Cmcm ScGe(111) on Cmcm SnSe(010) by r2SCAN+rVV10 (remark: this method failed a lab check: work of separation) => work of separation 0.717 J/m²
fcc Au(100)/orthorhombic IrGe(001) interface by r2SCAN+rVV10 => work of separation 2.39 J/m², shortest distance across 2.49 Å, contact potential 0.422 eV
monoclinic La$_2$Si$_2$O$_7$(011)/tetragonal BaSrTi$_2$O$_6$(100) [perovskite (110)] interface by r2SCAN+rVV10 => work of separation 0.950 J/m², shortest distance across 2.29 Å, interface dipole -1.45 eV
Fm-3m Ni(100) on Fm-3m Cu(110), fit 4 by r2SCAN+rVV10 => work of separation 4.06 J/m², shortest distance across 2.38 Å, contact potential 0.509 eV